DFT results

H-passivated Si(111) (one H per top-layer Si) after substitution of F for H at 5.2 nm⁻², recoil ejection of SiF from the surface, surface-normal impulse toward the vacuum on all of SiF, linked to the slab by 3 Si–Si bonds, its Si located 1.62 Å below the uppermost atom, 1.15 nm² cell at 0 K / r2SCAN molecular dynamics (remark: this method missed its lab check on differences between elements' cohesive energies; the threshold for a recoil of one of its atoms alone could be quite different) / recoil energy threshold: 7.26 eV / threshold recoil energy divided by the unrelaxed removal energy: 1.18
gas-phase reaction [Mg(Me-amd)2]2 → 2 Mg(Me-amd)2, Me-amd: N,N'-dimethylacetamidinato / a collision-limit estimate on ωB97M(2)//PBE0-D3(BJ) (remark: not checked against measurements) / upper-bound log10 k(p→∞) at 200 °C, with k in s⁻¹: 6.2 / upper-bound log10 k(p→∞) at 300 °C, with k in s⁻¹: 8.7 / upper-bound log10 k(p→∞) at 400 °C, with k in s⁻¹: 10.5
reaction C2H5* → CH3CH* + H* on Ru/Si-terminated CsCl-type RuSi(110) / RPBE//rev-vdW-DF2 (remark: not checked against measurements) / energy of reaction with all species adsorbed separately: 0.78 eV
clean monoclinic HfO2(001) surface, C atom (bonded to H and 2 C; one of 3 alike) of intact adsorbed pyridine, adsorption density 0.95 nm⁻² / PBEsol ΔSCF on r2SCAN+rVV10 geometries (remark: its lab check passed, but had no case like this; the surface is metastable, as it has a lower form; a bond of the surface opens) / C 1s binding energy (referenced to the vacuum level of the adsorbate-free surface, calibrated to one measured line): 291.18 eV
the reaction N2H4* + Br* → NH2NH* + HBr* on Mo(110) precovered with 5.3 Br per nm², 1.12 nm² cell / RPBE//rev-vdW-DF2 (remark: the layer rearranges into a higher form than its reference, and a lower one may exist) / E_a,rev (from separately adsorbed products): 0.75 eV
gas-phase reaction SiH3(nPr) → SiH3 + nPr / PBE0-D3(BJ) / reaction enthalpy for bond cleavage at 298 K: 340.7 kJ/mol / reaction entropy at 298 K and 1 bar: 176 J/(mol K)
amorphous In-Zn mixed oxide with a molar In-to-Zn ratio of 2:1, O atom (bonded to 3 In; 2.72 Å from the defect) at an O vacancy holding one H (charge +1; as H on metal; the missing O was bonded to 3 In and 1 Zn; nearest metals Zn at 1.8 Å, In at 2.1 Å, In at 2.3 Å, In at 2.6 Å and In at 3.4 Å) / DFT-r2SCAN (remark: not checked against measurements; a learned potential made the glass; without the cell's charged background, about 0.2 eV higher per unit of positive charge; with the core hole its sign may differ) / initial-state O 1s core-level shift (CLS) from the mean O binding energy in the defect-free film: -0.37 eV / O 1s binding energy shift without final-state effects, relative to the same atom in the absence of the defect: -0.17 eV
gas-phase formation of Al(CH3)2(OOH) and CH4 from Al(CH3)3 and H2O2 by protonolysis / ωB97X-D3(BJ) / bond length r(Al–C) (reactant 1, reacting bond): 1.96 angstrom / BO_Mayer(Al–C) of the reacting bond in reactant 1: 1.05 / Al Hirshfeld charge (first reactant): 0.59 e / length of the reacting H–O bond in the second reactant: 0.97 angstrom / Mayer bond index for the H-O bond that reacts in the second reactant: 0.98
polar orthorhombic (Pca21) HfO2 with Ca on 3.12% of the cation sites and compensating vacancies on 1.56% of the O sites, (111) film at +1% biaxial strain, one quasi-random Hf31CaO63 cell, uniform polarization reversal with oxygen crossing the cation planes, through Pbcm / DFT-PBEsol (remark: the same calculation in r2SCAN+rVV10 missed its lab check; real films switch at far lower fields) / theoretical intrinsic coercivity from the steepest slope of the polarization-reversal path, forward: 20.2 MV/cm / intrinsic switching field from the maximum slope of the energy path, backward: 18.8 MV/cm
SiC [P63mc], substitutional P on the Si site at the Si-core 90° Shockley partial in the basal plane, 4H polytype, Burgers vector 1/3⟨1-100⟩, line along ⟨11-20⟩, glide plane (0001), core structure: glide set, with the double-period reconstruction, one defect per 12.3 Å of line / HSE06 on r2SCAN geometries (remark: the same calculation in r2SCAN missed its lab check in Si) / binding energy to the dislocation (positive = attractive) at a Fermi level 0.6 eV above the VBM: 0.70 eV / binding energy to the dislocation (positive = attractive) at a Fermi level 2.91 eV above the VBM: 0.82 eV
the reaction Al(C2H5)(acac)* → Al(acac)* + C2H5* on Al/Sc-terminated Al3Sc(111), acac: acetylacetonate / r2SCAN+rVV10//rev-vdW-DF2 (remark: this method puts whole depositions too far uphill) / energy of reaction with all species adsorbed separately: 0.36 eV
ordered Ge0.25Si0.75 [P-4m2], Ga(Ge), atomically ordered alloy / DFT-r2SCAN (remark: may be far off, from a poor partition) / Bader charge of the Ga atom in charge state -1: 0.18 e